CH2CH2CHC* on Ir(211) was studied in rev-vdW-DF2, where its shortest adsorbate-to-substrate C–Ir bond distance equals 2.04 Å, its maximum C–C bond distance in the adsorbate equals 1.53 Å and its longest carbon-hydrogen bond length in the adsorbate equals 1.11 Å.